Simulation summary

formula, symmetry, case, functional, remark, result
Li₂AgPSe₂S₂, Fmm2, -, r2SCAN+D4, -, direction-averaged hole mass mh (harmonic mean) 0.956 m_0; ω_max(Γ) of the simulation cell 511.8 cm^-1
CdZn₃SeTe₃, Amm2, -0.5% biaxial strain parallel to (010), r2SCAN, -, ΔE vs. the undeformed cell 0.416 meV per atom; mean in-plane stress σ∥ (positive = tensile) -0.467 GPa
Sc₂SiSe, R3̄m, -, LDA, -, ΔHf -1.3 eV atom⁻¹
Ag₂Ga₂TeS₃, C2, -, LDA, doubtful: it includes the strain energy of another functional's geometry, ΔH_mix relative to AgGaS₂ (I4̄2d) and AgGaTe₂ (I4̄2d) 23.40 meV per atom